Sr3MnSb2O9 (P-3m1) | r2SCAN+U | magnetic moment: 0.0 μ_B/atom
Ce3TiSb5 (P63/mcm) | r2SCAN+rVV10 | magnetic moment: 0.3 μ_B/atom